First-principles data

formula & symmetry & theory & average volume per atom [A^3/atom] \\
\hline
Cs2Ge2Se5 & P-43m & r2SCAN+rVV10 & 40 \\
Ni2ZnSi & Fm-3m & r²SCAN & 11 \\